DFT results

| Formula | System | Theory | Remark | ¹⁷O quadrupolar coupling constant C_Q [MHz] |
|---|---|---|---|---|
| InGaZnO$_{4}$ (amorphous, low density, 4.75 g/cm³) | O atom (bonded to 1 In, 1 Ga and 1 Zn at 1.81 to 2.05 Å), pristine structure from quench run 1 | r2SCAN with semicore states | such values missed their lab check; a learned potential made the glass; the sign means little, as η is near 1 | -4.98 |